Calculated properties

We ran HSE06 hybrid DFT on N on O's site near the interface of amorphous Al2O3 on amorphous In3GaZn2O8 (2.4 Å into the amorphous In3GaZn2O8 from interface 1, at a site bonded to 2 Ga + 1 Zn) (remark: one site in one model; the glass itself may hold the carrier; this method missed its lab check; includes rebonding) and found that its energy of the vertical 0 → -1 charge transition level measured from the valence band edge of amorphous In3GaZn2O8 is 3.17 eV, its E_relax after vertical transition (0 → -1) is 1.03 eV, its energy of the vertical -1 → 0 charge transition level measured from the valence band edge of amorphous In3GaZn2O8 is 0.64 eV, its E_relax after vertical transition (-1 → 0) is 1.50 eV and its offset ΔQ of the potential energy minima in the configuration coordinate diagram, 0/-1 is 7.9 amu^½ Å.